Simulation summary

At the rev-vdW-DF2 level, an ordered monolayer of the phosphonic acid C4H11O3P (R-PO(OH)2 → RPO3H* + H*, R = butyl, H* on a surface anion) on bare α-Al2O3(0001) (3.41 molecules per nm², 2 per cell) (remark: this kind of calculation missed its lab check; protons moved, so the layer isn't quite the equation's product; includes a rearrangement of the surface) shows a height of the monolayer's topmost atom above that of the uncoated surface, excluding hydrogen atoms of 7.0 Å.

According to rev-vdW-DF2, an ordered monolayer of the alkene C14H25F3 (Si-H* + R-CH=CH2 → Si-CH2CH2R*, R = 12,12,12-trifluorododecyl) on H-capped Si(111) (every first-layer Si bearing a single H) (2-molecule cell, 3.13 molecules/nm²) (remark: this kind of calculation missed its lab check) has a height of the monolayer's topmost atom above that of the uncoated surface, excluding hydrogen atoms of 12.7 Å.

According to rev-vdW-DF2, an ordered monolayer of the thiol C4H10S (R-SH → RS* + H*, R = butyl, H* on a surface anion) on clean (-111) surface of monoclinic HfO2 (1-molecule cell, 2.29 molecules/nm²) (remark: this kind of calculation missed its lab check) has a height of the monolayer's topmost atom above that of the uncoated surface, excluding hydrogen atoms of 2.9 Å.

According to rev-vdW-DF2, an ordered monolayer of the phosphonic acid C12H24F3O3P (R-PO(OH)2 → RPO3H* + ½ H2, R = 12,12,12-trifluorododecyl) on clean Mo(110) (2-molecule cell, 4.09 molecules/nm²) (remark: this kind of calculation missed its lab check) has a height of the monolayer's topmost atom above that of the uncoated surface, excluding hydrogen atoms of 15.1 Å.

According to rev-vdW-DF2, an ordered monolayer of the phosphonic acid C4H11O3P (R-PO(OH)2 → RPO3H* + ½ H2, R = butyl) on bare Cu(111) (5.21 molecules per nm², 2 per cell) (remark: this kind of calculation missed its lab check) has a height of the monolayer's topmost atom above that of the uncoated surface, excluding hydrogen atoms of 7.7 Å.

According to rev-vdW-DF2, an ordered monolayer of the silanetriol C7H10O3Si (O-H* + R-Si(OH)3 → O-Si(OH)2R* + H2O, R = benzyl) on α-cristobalite SiO2(101) slab with a single-silanol surface coverage of 4.9 per nm² (1-molecule cell, 2.45 molecules/nm²) (remark: this kind of calculation missed its lab check; the silanes aren't cross-linked) has a height of the monolayer's topmost atom above that of the uncoated surface, excluding hydrogen atoms of 4.8 Å.

According to rev-vdW-DF2, an ordered monolayer of the carboxylic acid C12H24O2 (R-COOH → RCOO* + H*, R = undecyl, H* on a surface anion) on bare Cu2O(111) (4.84 molecules per nm², 3 per cell) (remark: this kind of calculation missed its lab check; a non-stoichiometric surface may be more stable; not every molecule is bonded to the surface; protons moved, so the layer isn't quite the equation's product; includes a rearrangement of the surface) has a height of the monolayer's topmost atom above that of the uncoated surface, excluding hydrogen atoms of 14.3 Å.

According to rev-vdW-DF2, an ordered monolayer of the carboxylic acid C12H24O3 (R-COOH → RCOO* + ½ H2, R = 11-hydroxyundecyl) on clean Ru(0001) (1-molecule cell, 5.29 molecules/nm²) (remark: this kind of calculation missed its lab check) has a height of the monolayer's topmost atom above that of the uncoated surface, excluding hydrogen atoms of 17.6 Å.

According to rev-vdW-DF2, an ordered monolayer of the carboxylic acid C13H10O2 (R-COOH → RCOO* + ½ H2, R = biphenyl-4-yl) on bare W(110) (4.72 molecules per nm², 2 per cell) (remark: this kind of calculation missed its lab check) has a height of the monolayer's topmost atom above that of the uncoated surface, excluding hydrogen atoms of 11.4 Å.

At the rev-vdW-DF2 level, an ordered monolayer of the carboxylic acid C11H5F17O2 (R-COOH → RCOO* + H*, R = 1H,1H,2H,2H-perfluorodecyl, H* on a surface anion) on clean (001) surface of monoclinic WO3 (1-molecule cell, 1.84 molecules/nm²) (remark: this kind of calculation missed its lab check; protons moved, so the layer isn't quite the equation's product) shows a height of the monolayer's topmost atom above that of the uncoated surface, excluding hydrogen atoms of 7.6 Å.

According to rev-vdW-DF2, an ordered monolayer of the carboxylic acid C5H10O2 (R-COOH → RCOO* + ½ H2, R = butyl) on unfunctionalized TiN(100) (2-molecule cell, 4.48 molecules/nm²) (remark: this kind of calculation missed its lab check) has a height of the monolayer's topmost atom above that of the uncoated surface, excluding hydrogen atoms of 6.7 Å.

At the rev-vdW-DF2 level, an ordered monolayer of the carboxylic acid C5H10O2 (R-COOH → RCOO* + H*, R = butyl, H* on a surface anion) on clean (-111) surface of monoclinic ZrO2 (1-molecule cell, 2.25 molecules/nm²) (remark: this kind of calculation missed its lab check) shows a height of the monolayer's topmost atom above that of the uncoated surface, excluding hydrogen atoms of 3.2 Å.

According to rev-vdW-DF2, an ordered monolayer of the phosphonic acid C12H27O3P (R-PO(OH)2 → RPO3H* + H*, R = dodecyl, H* on a surface anion) on bare wurtzite ZnO(10-10) (1-molecule cell, 2.98 molecules/nm²) (remark: this kind of calculation missed its lab check; protons moved, so the layer isn't quite the equation's product) has a height of the monolayer's topmost atom above that of the uncoated surface, excluding hydrogen atoms of 11.6 Å.

According to rev-vdW-DF2, an ordered monolayer of the carboxylic acid C19H38O2 (R-COOH → RCOO* + ½ H2, R = octadecyl) on clean Au(111) (2-molecule cell, 3.92 molecules/nm²) (remark: this kind of calculation missed its lab check; without the herringbone reconstruction) has a height of the monolayer's topmost atom above that of the uncoated surface, excluding hydrogen atoms of 17.7 Å.

At the rev-vdW-DF2 level, an ordered monolayer of the alcohol C18H38O (R-OH → RO* + H*, R = octadecyl, H* on a surface anion) on adsorbate-free anatase TiO2(101) (1-molecule cell, 2.58 molecules/nm²) (remark: this kind of calculation missed its lab check; protons moved, so the layer isn't quite the equation's product) shows a height of the monolayer's topmost atom above that of the uncoated surface, excluding hydrogen atoms of 11.4 Å.

According to rev-vdW-DF2, an ordered monolayer of the thiol C6H5F9S (R-SH → RS* + ½ H2, R = 1H,1H,2H,2H-perfluorohexyl) on clean Ag(111) (1-molecule cell, 2.32 molecules/nm²) (remark: this kind of calculation missed its lab check; without the metal adatoms that real thiolates bind) has a height of the monolayer's topmost atom above that of the uncoated surface, excluding hydrogen atoms of 7.1 Å.